Computed values

Formula & Symmetry & Theory & Strongest infrared line wavenumber [cm-1] & IR intensity of the most intense mode [km/mol] & Total infrared absorption intensity [km/mol] & Highest infrared-active longitudinal optical mode frequency [cm-1] \\
\hline
FeS2O6 & P-1 & r²SCAN+U and HSE06 & 1193 & 1122 & 5644 & 1282 \\
NpCl3 & P63/m & r²SCAN+rVV10 and HSE06 & 148 & 407 & 727 & 238 \\
skutterudite Ir₂Sn₃Te₃ & R-3 & r²SCAN+rVV10 and r²SCAN & 212 & 382 & 1670 & 236 \\
Sr₄SbNTe & Cmcm & r²SCAN+rVV10 and r²SCAN & 321 & 1295 & 4559 & 387 \\
CoInTeO6 & P312 & r²SCAN+U & 533 & 2427 & 5405 & 742 \\
beta-TaON & P2₁/c & r²SCAN & 431 & 1598 & 5311 & 842 \\
GdRbTe₄ & P4/nbm & r²SCAN+rVV10 and PBEsol & 124 & 351 & 458 & 169 \\
Ba2SrO3 & Fddd & r²SCAN & 135 & 1173 & 4286 & 437 \\
Lu₃Gd₅O₁₂ & I2₁2₁2₁ & r²SCAN and HSE06 & 293 & 2053 & 15879 & 604 \\
Ag₂GeSe₂S & Cmc2₁ & r²SCAN+rVV10 and r²SCAN & 285 & 284 & 1257 & 358 \\
OsOCl₂ & Immm & r²SCAN+rVV10 and HSE06 & 815 & 10170 & 10516 & 950 \\
xenotime YPO4 & I41/amd & r²SCAN & 988 & 2142 & 4933 & 1184 \\
MnAg₂GeS₄ & I-4 & r²SCAN and HSE06 & 367 & 617 & 1992 & 401 \\
Si₂Te₃S & Cm & r²SCAN+rVV10 and r²SCAN & 421 & 977 & 2016 & 522 \\
TaAgO₃ & R-3c & r²SCAN & 45 & 2129 & 9814 & 769 \\
NiGdO₂ & C2/m & PBEsol+U & 288 & 748 & 2199 & 695 \\
GaBiTeO₆ & P-31c & r²SCAN & 374 & 1981 & 8574 & 715 \\
CdAg₄Si₂S₇ & Cc & r²SCAN & 429 & 727 & 4546 & 577 \\
1:2 ordered perovskite Ta₂CaBa₃O₉ & - & r²SCAN & 175 & 4013 & 16547 & 836 \\
TlKBr₄ & Pnna & r²SCAN+rVV10 and r²SCAN & 187 & 72.5 & 417 & 210 \\
Zn₂TeSe & P3m1 & r²SCAN+rVV10 and r²SCAN & 194 & 240 & 608 & 239 \\
Ca₃Se₂S & Immm & r²SCAN+rVV10 and r²SCAN & 217 & 549 & 2108 & 309 \\